Simulation summary

Task: estimate the DFT (PBEsol) result for W substituting for Zr in HfZrN2 [P4/mmm] (under -0.8% of biaxial strain in the (001) plane, 1 in 8).
Answer: substitutional energy 3.67 eV

Task: estimate the revPBE result for ordered Ta$_{0.5}$Nb$_{0.5}$As$_{0.5}$P$_{0.5}$ [Cm] (at a (010) biaxial strain of -0.75%, indices referred to the ordered structure's axes).
Answer: density of states within about 0.4 eV of the Fermi energy 0.234 states/eV per atom

Q: What does r2SCAN meta-GGA give for the (110) surface of SrCu2N2 [P2/m] (7.5 Å film)?
A: The density of states within about 0.2 eV of the Fermi energy is 0.561 states/eV per atom.

Q: What does DFT (PBEsol) give for Pt$_9$GaSn$_2$ [P$\bar{3}$m1]?
A: The calculated VBM–CBM gap is 0.00 eV.